{"formula": "zinc-blende GaP", "sg": "F-43m", "case": "Cd on Ga's site next to a vacancy of P, charge +1, spin 1/2, about Cs symmetry, nucleus: Ga with 4 P at 2.36 to 2.39 Å, 3.68 Å from the atom with the most spin, mean of 2 alike, the higher in isotropic coupling's size of 2 such", "xc": "r2SCAN on HSE06 geometries", "remark": "this charge is never the stable one; the isotropic part lacks core polarization; in a test radical the isotropic part was over 25% off the all-electron value", "isotropic ⁶⁹Ga hyperfine coupling a [MHz]": 26.3, "axial ⁶⁹Ga hyperfine coupling b (A∥ = a + 2b) [MHz]": 2.06}
{"formula": "Si0.5Ge0.5(100) with OH on the Si atom and H on the Ge atom of every dimer, alternating sides along the row", "case": "band of the umbrella of CH3 bonded to Si (3 modes per cell) at the reacting site after the step O-H* + SiMe3(NMe2) → O-SiMe3* + HNMe2, 1.2 nm² cell", "xc": "PBEsol", "remark": "not checked against measurements; one random arrangement of the alloy; the product may have lower forms", "infrared intensity (per cell, field normal to the surface) [km/mol]": 35}
{"formula": "non-crystalline Ga-Zn oxide of metal composition Ga:Zn = 1:5", "case": "O atom (neighbours Ga at 1.85 Å (which has 4 O), Zn at 1.93 Å (4 O), Zn at 1.96 Å (4 O); 3.1 Å from the defect) at an O vacancy (charge 0; the missing O was bonded to 4 Zn; nearest metals Zn at 1.6 Å, Zn at 1.7 Å, Zn at 1.9 Å, Zn at 2.4 Å and Zn at 3.1 Å)", "xc": "r2SCAN with half a core hole", "remark": "such values missed their lab check; a learned potential made the glass", "shift of the onset of the O K-edge absorption (relative to the same atom without the defect) [eV]": -0.27, "shift of the centroid of the O K-edge absorption (relative to the same atom without the defect) [eV]": 0.24}
{"formula": "dissociation of adsorbed HI into adsorbed H and I on Mo(110) with 2.9 preadsorbed (CH3)3CN per nm²", "case": "1.75 nm² cell", "xc": "rev-vdW-DF2", "remark": "this method missed its lab check on clean surfaces' barriers; the clean surface was searched harder than the layer; the saddle is mainly another motion than the bond's breaking; the clean surface's cell may differ in width; the clean surface's value is doubtful", "energy of the transition state less that on the clean surface, both relative to the gas [eV]": 0.34}
{"formula": "the product complex of the gas-phase abstraction MoH2(EtCp)2 + OH → MoH2(cyclo[C(CHCH3)CHCHCHCH])(EtCp) + H2O", "case": "doublet", "xc": "ωB97M-V//ωB97X-D3(BJ)", "remark": "not checked against measurements", "enthalpy at 298 K relative to the separated reactants [kJ/mol]": -137.0}
{"formula": "TiN", "sg": "Fm-3m", "case": "interstitial Re", "xc": "RPBE on r2SCAN geometries", "remark": "not checked against measurements", "solution energy (against bulk Re) [eV]": 10.33}
{"formula": "cubic niobium carbide", "sg": "#225", "case": "Ni solute, rich limits set by the pure elements or spontaneous vacancies, ignoring other compounds", "xc": "r2SCAN", "remark": "not checked against measurements; this route is in doubt", "equilibrium activation energy of diffusion as an interstitial, from its most stable site (Nb-rich) [eV]": 4.30, "equilibrium activation energy of diffusion as an interstitial, from its most stable site (C-rich) [eV]": 4.24}
{"formula": "sapphire (alumina)", "case": "(Cl_{O}–Y_{Al}) defect complex, charge 0, spin 1/2, about C1 symmetry, nucleus: O with 4 Al at 1.86 to 1.99 Å, 3.13 Å from the atom with the most spin", "xc": "DD-PBE0 on HSE06 geometries", "remark": "this charge is never the stable one", "isotropic ¹⁷O hyperfine coupling a [MHz]": -42.8, "axial ¹⁷O hyperfine coupling b (A∥ = a + 2b) [MHz]": -2.36, "quadrupole coupling eQVzz/h of ¹⁷O [MHz]": 2.16, "net spin on the atom (in its Voronoi cell) [electrons]": 0.041}
{"formula": "monoclinic hafnium oxide", "sg": "#14", "case": "(Lu_{Hf}–Ta_{Hf}) defect complex, charge -1, spin 1/2, about C1 symmetry, nucleus: O with 3 Hf at 2.11 to 2.27 Å and 1 Ta at 2.20 Å, 2.2 Å from the atom with the most spin", "xc": "r2SCAN on HSE06 geometries", "remark": "in a test radical the isotropic part was over 25% off the all-electron value", "isotropic ¹⁷O hyperfine coupling a [MHz]": -3.33, "axial ¹⁷O hyperfine coupling b (A∥ = a + 2b) [MHz]": -3.83}
{"formula": "SiH3SiH2 on Rh(211) with 3.7 preadsorbed Si atoms per nm²", "case": "1.07 nm² cell", "xc": "RPBE//rev-vdW-DF2", "remark": "the same calculation in rev-vdW-DF2 missed its lab check on clean surfaces; a bond is so stretched that an adsorbate may be little more than its pieces; a pose with a barely broken bond is lower; an adsorbed state may be short-lived", "formation energy (against SiH4(g) and H2(g)) [eV]": -1.61}
{"formula": "amorphous In-Zn oxide (In:Zn = 1:3)", "case": "O atom (bonded to 1 In and 2 Zn; to 1 In and 3 Zn without the defect; 2.67 Å from the defect) at interstitial H (charge +1; as a hydroxyl; nearest metals Zn at 2.4 Å, Zn at 2.4 Å, Zn at 2.5 Å, Zn at 2.5 Å and In at 3.0 Å)", "xc": "HSE06 on r2SCAN geometries", "remark": "such values missed their lab check; a learned potential made the glass; includes a lasting rearrangement of the glass; the sign means little, as η is near 1", "quadrupole coupling C_Q of ¹⁷O [MHz]": -3.71}
{"formula": "interstitial oxygen near the interface between amorphous Al2O3 and bixbyite In2O3(001)", "case": "7.5 Å into the bixbyite In2O3 from interface 1, bonded to 1 In + 2 O at charge +2, bonded to 4 In at charge -2", "xc": "HSE06", "remark": "one site in one model; a metastable level; the defect moves or rebonds away from this site; its depth differs with its charge; this method missed its lab check; includes rebonding", "vertical level above valence band of bixbyite In2O3 (charge -1 to -2) [eV]": 3.39, "relaxation energy after the vertical transition (charge -1 to -2) [eV]": 1.43, "vertical level above valence band of bixbyite In2O3 (charge -2 to -1) [eV]": 0.94, "relaxation energy after the vertical transition (charge -2 to -1) [eV]": 1.03, "mass-weighted displacement ΔQ between the charge states (-1/-2) [amu^½ Å]": 4.1}